* amorphous Al2O3 with 7.2 F per nm², surface Al atom (bonded to 4 O and F, and to O of the adsorbate; 1.9 Å below the adsorbate-free surface's top heavy atom) beside intact adsorbed CO2, coverage 0.90 per nm²: r2SCAN ΔSCF on r2SCAN+rVV10 geometries (remark: its lab check passed, but had no case like this; one small patch, and a learned potential made the glass; the surface is metastable, as it has a lower form) Al 2p3/2 CLS relative to the substrate component 0.97 eV, initial-state contribution to the substrate-referenced aluminum 2p3/2 binding-energy shift 0.77 eV, Al 2p3/2 final-state shift vs. the substrate line 0.20 eV
* AlN(10-10) with one NH2 on each surface Al atom and one H on each surface N atom, Al atom (bonded to 2 C and Cl, and to N of the surface) of intact adsorbed AlMe2Cl, coverage = 1.08/nm2: PBEsol ΔSCF on r2SCAN+rVV10 geometries (remark: not checked against measurements) Al 2p3/2 binding energy shift relative to Al bonded to 2 C and Cl in gas-phase AlMe2Cl -3.17 eV
* amorphous HfO2 with a surface fluorine density of 6.7 nm⁻², Al atom (bonded to 3 C, and to O of the surface) of intact adsorbed AlMe3, coverage = 0.84/nm2: r2SCAN ΔSCF on r2SCAN+rVV10 geometries (remark: not checked against measurements; one small patch, and a learned potential made the glass; the surface is metastable, as it has a lower form) ΔBE(Al 2p3/2) vs. Al bonded to 3 C in AlMe3(g) -1.07 eV, initial-state Al 2p3/2 chemical shift relative to Al bonded to 3 C in gaseous trimethylaluminum (AlMe3) 0.38 eV, final-state part of the Al 2p3/2 CLS vs. Al bonded to 3 C in gas-phase trimethylaluminum -1.45 eV